According to rev-vdW-DF2, InB5N4Sb2 [Cm] (remark: doubtful: the cells may differ in a second way, such as a distortion that only some of them made, so their differences needn't come from the stated change) has an electronic DOS in a window of about ±0.4 eV centered on the Fermi energy of 0.097 states/eV per atom.

According to PBEsol, IrRhO4 [Pmn21] has an electronic DOS in a window of about ±0.4 eV centered on the Fermi energy of 0.509 states/eV per atom.

According to LDA (VWN), WMo3Te8 [Pm] has an electronic DOS in a window of about ±0.4 eV centered on the Fermi energy of 0.354 states/eV per atom.

According to RPBE, Ta3AlC2 [P63/mmc] (-1% biaxial strain in the (0001) plane) has an electronic DOS in a window of about ±0.4 eV centered on the Fermi energy of 0.177 states/eV per atom.

According to LAK, Al2Mo3Ti3C4 [P3m1] (at 7.5 GPa) has an electronic DOS in a window of about ±0.4 eV centered on the Fermi energy of 0.381 states/eV per atom.

At the optB88-vdW level, WNb3O8 [Cmmm] (at 12 GPa) shows an electronic DOS in a window of about ±0.4 eV centered on the Fermi energy of 0.434 states/eV per atom.

At the PBEsol level, Sn4In2CuAg9 [Cm] (+1% uniaxial strain along [100]) shows an electronic DOS in a window of about ±0.4 eV centered on the Fermi energy of 0.291 states/eV per atom, a strain energy per atom of 0.314 meV atom⁻¹ and a uniaxial stress σ (positive in tension) of 0.550 GPa.

At the PBEsol level, Fe3NiB4 [Pmn21] shows an electronic DOS in a window of about ±0.4 eV centered on the Fermi energy of 0.654 states/eV per atom, a spin polarization P close to the Fermi level of -51.11 % and a largest local magnetic moment (spin contribution) of 1.142 Bohr magnetons.

According to PBEsol, NiAs-type CrSb [P63/mmc] (no spin) has an electronic DOS in a window of about ±0.4 eV centered on the Fermi energy of 1.303 states/eV per atom.

According to TPSS, Co3Ni5Si3Ge [Pm] (+3.38% shear strain between [001] and [100]) has an electronic DOS in a window of about ±0.4 eV centered on the Fermi energy of 0.623 states/eV per atom.

According to r2SCAN, WSeTe [Pm] (+2% biaxial strain in the (001) plane) has an electronic DOS in a window of about ±0.4 eV centered on the Fermi energy of 0.278 states/eV per atom.

According to rev-vdW-DF2, WSnMo2S8 [P-6m2] has an electronic DOS in a window of about ±0.4 eV centered on the Fermi energy of 0.090 states/eV per atom.